First-principles data

When MnCoRh4Ga2 (P4/mmm) is calculated with r²SCAN, the interband part of Im ε(ω) at a photon energy of 3 eV is 16 and the interband part of Im ε(ω) at a photon energy of 5 eV is 6.6.
When Bi₂Dy₄S₉ (Pnma, No. 62) is calculated with r²SCAN, the dysprosium 5d occupation number per atom is 1.8, the bismuth 6s occupation number per atom is 2.0, the occupied Bi 6s band centre relative to the VBM is -10.09 eV, the bismuth 6p occupation number per atom is 2.1, the sulfur 3p occupation number per atom is 4.7 and the occupied S 3p band centre relative to the VBM is -2.42 eV.